Task: estimate the r2SCAN + transition-state theory with r2SCAN vibrations result for PdSi [Pnma] (0.2 at.% excess Si) (remark: this method missed its lab check on diffusion in compounds; a lower path may exist).
Answer: Arrhenius activation energy of the a-axis net-transport diffusion coefficient (not the tracer one) of Pd at 300 °C 2.22 eV, log10 of the mass-transport (non-tracer) diffusion coefficient of Pd along the a axis in cm²/s at 100 °C -32.7, log10 of the mass-transport (non-tracer) diffusion coefficient of Pd along the a axis in cm²/s at 300 °C -22.6, log10 of the mass-transport (non-tracer) diffusion coefficient of Pd along the a axis in cm²/s at 400 °C -19.7, a-axis diffusion prefactor D0 for net transport of palladium, not tracer 0.0008 cm²/s and ΔV* for Pd diffusion ∥ a (net transport, not tracer) 0.75 atomic volumes

Q: What does PBEsol + transition-state theory with r2SCAN vibrations give for cubic PdAl [P2_13] (off-stoichiometric, +0.2 at.% Al) (remark: the same calculation in r2SCAN missed its lab check on diffusion in compounds)?
A: The Ea of the net-transport (non-tracer) diffusivity of Pd at 300 °C is 2.89 eV, the log10 D_Pd (cm²/s) at 100 °C, net transport, not tracer is -40.9, the log10 D_Pd (cm²/s) at 300 °C, net transport, not tracer is -27.3 and the log10 D_Pd (cm²/s) at 400 °C, net transport, not tracer is -23.5.

Q: What does RPBE + transition-state theory with r2SCAN vibrations give for trigonal Pd2Al3 [P-3m1] (off-stoichiometric, +0.2 at.% Al) (remark: the same calculation in r2SCAN missed its lab check on diffusion in compounds; a lower path may exist)?
A: The activation energy for net-transport (non-tracer) diffusion of Pd along the c axis at 300 °C is 2.72 eV, the log10 of the mass-transport (non-tracer) diffusion coefficient of Pd along the c axis in cm²/s at 100 °C is -38.3, the log10 of the mass-transport (non-tracer) diffusion coefficient of Pd along the c axis in cm²/s at 300 °C is -25.4 and the log10 of the mass-transport (non-tracer) diffusion coefficient of Pd along the c axis in cm²/s at 400 °C is -21.9.